Simulation summary

| Compound | Space group | Theory | Result |
|---|---|---|---|
| NaBGeO4 | I-4 | PBEsol | C33 127.0 GPa; C44 47.05 GPa; isotropic Poisson ratio (VRH) 0.278; longitudinal wave velocity of the polycrystalline aggregate 6.616 km s⁻¹; aggregate shear-wave velocity VS 3.668 km s⁻¹; Debye characteristic temperature from elastic data 539.3 K |
| YZr4N4 | I4/m | PBEsol | C33 464.0 GPa; C44 115.4 GPa; isotropic Poisson ratio (VRH) 0.237; longitudinal wave velocity of the polycrystalline aggregate 7.403 km s⁻¹; aggregate shear-wave velocity VS 4.349 km s⁻¹; Debye characteristic temperature from elastic data 600.1 K |
| MgSc6Sn | P-6m2 | r²SCAN | C33 116.8 GPa; C44 42.71 GPa; isotropic Poisson ratio (VRH) 0.247; longitudinal wave velocity of the polycrystalline aggregate 5.472 km s⁻¹; aggregate shear-wave velocity VS 3.170 km s⁻¹; Debye characteristic temperature from elastic data 366.0 K |
| MoIr4Rh2Ga | P4/mmm | r²SCAN | C33 481.8 GPa; C44 219.6 GPa; mixing energy relative to MoRh6Ga and MoIr6Ga in the P4/mmm structure -12.29 meV per atom; isotropic Poisson ratio (VRH) 0.267; longitudinal wave velocity of the polycrystalline aggregate 5.657 km s⁻¹; aggregate shear-wave velocity VS 3.191 km s⁻¹ |
| La2Pd4P3 | I-4m2 | PBEsol | C33 237.1 GPa; C44 45.07 GPa; isotropic Poisson ratio (VRH) 0.330; longitudinal wave velocity of the polycrystalline aggregate 5.092 km s⁻¹; aggregate shear-wave velocity VS 2.565 km s⁻¹; Debye characteristic temperature from elastic data 324.9 K |
| Cu4Al3 | R3 | PBEsol | C33 245.6 GPa; C44 40.82 GPa; largest normal-mode wavenumber at the simulation cell's Brillouin-zone center 363.0 cm⁻¹; isotropic Poisson ratio (VRH) 0.335; longitudinal wave velocity of the polycrystalline aggregate 5.600 km s⁻¹; aggregate shear-wave velocity VS 2.789 km s⁻¹ |
| Zr3RhCu2Al3 | P-62m | PBEsol | C33 190.4 GPa; C44 96.41 GPa; isotropic Poisson ratio (VRH) 0.292 |
| VMoC | P3m1 | SOGGA11 | C33 419.8 GPa; C44 100.3 GPa; isotropic Poisson ratio (VRH) 0.247 |